DFT results

According to PBE, an atomically thin sheet of In3Ga3Se4Te2 has an E_vac − E_VBM of 5.53 eV.

According to PBE, an atomically thin sheet of WSSe (remark: doubtful) has an E_vac − E_VBM of 5.11 eV.